{"compound": "reduced-density amorphous InGaZnO4 (ρ = 5.24 g cm⁻³)", "system": "O atom (bonded to 2 In, 1 Ga and 1 Zn; 2.73 Å from the defect) at an O vacancy holding one H (charge -1; as H on metal; the missing O was bonded to 1 In, 2 Ga and 1 Zn; nearest metals Zn at 1.6 Å, In at 2.0 Å, Ga at 2.3 Å, In at 3.2 Å and Ga at 3.4 Å)", "method": "HSE06 on r2SCAN geometries", "remark": "such values missed their lab check; a learned potential made the glass; it may ionize in a larger cell; metals trap two of the electrons, and in HSE06 such forms are almost never as stable as charge +1", "nuclear quadrupole coupling constant C_Q of ¹⁷O [MHz]": 2.89}